{"formula": "substitutional N on an O site near the amorphous Al₂O₃/amorphous InGaZn₄O₇ interface", "case": "4-coordinated site (all Zn) in amorphous InGaZn₄O₇, 2.2 Å away from interface 1", "xc": "TASK", "remark": "one site in one model; shallow levels aren't counted; includes a wider rearrangement of the stack; a more oxidized form may be more stable", "energetically favored charge state with the Fermi level at the top of the valence band of amorphous InGaZn₄O₇ [e]": 5, "stable charge state at the CBM of amorphous InGaZn₄O₇ [e]": -1}
{"formula": "interstitial O near the interface of amorphous HfO2 on amorphous InGaZn4O7", "case": "0.3 Å into the amorphous HfO2 from interface 2, bonded to 1 O at charge +2, bonded to 1 Hf + 1 In + 1 Zn at charge -2", "xc": "r2SCAN meta-GGA", "remark": "one site in one model; shallow levels aren't counted; includes a wider rearrangement of the stack; the defect moves or rebonds away from this site; its depth differs with its charge", "energetically favored charge state with the Fermi level at the top of the valence band of amorphous InGaZn₄O₇ [e]": 1, "stable charge state at the CBM of amorphous InGaZn₄O₇ [e]": -2}